DFT results

Calculations on NbW4 (R-3m) (spin-orbit: if heavy) with Eliashberg theory (on r2SCAN's linear response, with PBEsol's spin-orbit correction) yield an isotropic Eliashberg Tc (r2SCAN, SOC-corrected where applicable) of 0.0 K, a r2SCAN superconducting critical temperature from the anisotropic Eliashberg equations with any spin–orbit coupling (SOC) correction applied of 0.0 K, an EPC constant λ of 0.19, an ω_log (r2SCAN, with any SOC correction) of 19.5 meV, a γ (r2SCAN, with SOC correction if any) of 5.00 mJ/(mol K²) and a λ × mean-squared phonon energy from r2SCAN (SOC correction included, if any) of 89 meV².
Calculations on the (01-1) facet of strontium tungsten nitride (SrWN3) (P1) with r2SCAN+rVV10 (remark: may be polar) yield a specific surface energy of 1.4 J m⁻².
Calculations on yttrium beryllium oxide (Y2BeO4) (Pnma) with DD-r2SCANH with spin-orbit coupling yield a computed VBM–CBM gap of 7.1 eV.
With r2SCAN, we obtain for tantalum osmium antimonide (TaOsSb) (F-43m) a ρ of 13.78 g cm⁻³, an energy relative to competing phases of -78 meV per atom and a cohesive energy of 6.49 eV atom⁻¹.
Calculations on the (10-2) surface of MgGaF5 (C2/c) with r2SCAN yield a specific surface energy of 0.5 J m⁻².
With r2SCAN, we obtain for ScAl2B6 (P6/mmm) a bulk modulus B0 of 196 GPa.
Calculations on tetraindium triselenide (Pnnm) (temperature: 600, carriers: electrons, doping: 19) with r2SCAN yield a computed fundamental gap including spin–orbit effects of 0.42 eV. In experiments on In4Se3 (orthorhombic, Pnnm), the band gap is 0.64 eV (direct).
Calculations on MnBe3 (P4/mmm) with r2SCAN yield a ρ of 3.92 g cm⁻³, an energy relative to competing phases of 73 meV per atom, a cohesive energy of 3.77 eV atom⁻¹ and a DOS at EF of 0.33 per eV per atom.